{"formula": "isolated nickel adatom on the (111) surface of gold subjected to 1.5% tensile biaxial strain", "xc": "transition-state theory on r2SCAN+rVV10", "remark": "not checked against measurements; the prefactor is assumed, and may be tenfold off", "site-exchange rate per path with a top-layer atom, 25 °C [s⁻¹]": 1000, "site-exchange rate per path with a top-layer atom, 100 °C [s⁻¹]": 87000, "site-exchange rate per path with a top-layer atom, 250 °C [s⁻¹]": 1.3e+07, "site-exchange rate per path with a top-layer atom, 400 °C [s⁻¹]": 2.2e+08}
{"formula": "a single Ru adatom on two layers of pseudomorphic Rh on Cu(111)", "xc": "transition-state theory on PBEsol", "remark": "not checked against measurements; a lower site may have been missed; the adatom is metastable, as it's lower once it enters or rearranges the surface; the adatom is partly embedded, or the surface buckles under it; probably depends on the cell's size; functionals disagree on its spin; the added element's arrangement is assumed; the prefactor is assumed, and may be tenfold off", "site-exchange rate per path with a top-layer atom, 25 °C [s⁻¹]": 0.12, "site-exchange rate per path with a top-layer atom, 100 °C [s⁻¹]": 87, "site-exchange rate per path with a top-layer atom, 250 °C [s⁻¹]": 170000, "site-exchange rate per path with a top-layer atom, 400 °C [s⁻¹]": 1.2e+07}